1. Au3 Ca2 In2 Pd1 (P3m1): MACE-MPA-0 (machine-learned potential) lowest q = 0 optical phonon frequency ν_opt (minus sign if imaginary) 40.69 1/cm
2. C₂H₉N₄O₄As (Cc): rVV10 lowest q = 0 optical phonon frequency ν_opt (minus sign if imaginary) 34.02 1/cm
3. PdTe (Fm-3m), +1.5% biaxial strain in the (001) plane: r2SCAN lowest q = 0 optical phonon frequency ν_opt (minus sign if imaginary) 120.2 1/cm
4. GaAl4PAs4 (R3m): PBEsol lowest q = 0 optical phonon frequency ν_opt (minus sign if imaginary) 49.66 1/cm
5. Au3 B2 (Imma): PET-OMat-S (machine-learned potential) lowest q = 0 optical phonon frequency ν_opt (minus sign if imaginary) -39.42 1/cm
6. Hg5ZnS2Te4 (P3m1): PBEsol lowest q = 0 optical phonon frequency ν_opt (minus sign if imaginary) 14.00 1/cm
7. Bi1 Ga1 Ir2 Nb2 (I4̄2d): PBEsol lowest q = 0 optical phonon frequency ν_opt (minus sign if imaginary) 80.49 1/cm
8. Al1 Fe1 Ru1 Ti1 (F4̄3m): PET-OMat-S (machine-learned potential) lowest q = 0 optical phonon frequency ν_opt (minus sign if imaginary) 195.8 1/cm
9. Br2 C1 O4 (Pna2₁): rVV10 lowest q = 0 optical phonon frequency ν_opt (minus sign if imaginary) 20.46 1/cm
10. ordered CdSn₀.₅Si₀.₅P₂ (I4̄): PET-OMAD-S (machine-learned potential) lowest q = 0 optical phonon frequency ν_opt (minus sign if imaginary) 58.74 1/cm
11. I2 Sr2 Te1 (R3̄m): BEEF-vdW lowest q = 0 optical phonon frequency ν_opt (minus sign if imaginary) 40.43 1/cm
12. Co2 In3 Ni6 Pd1 (P3m1): PET-OMat-S (machine-learned potential) lowest q = 0 optical phonon frequency ν_opt (minus sign if imaginary) 41.29 1/cm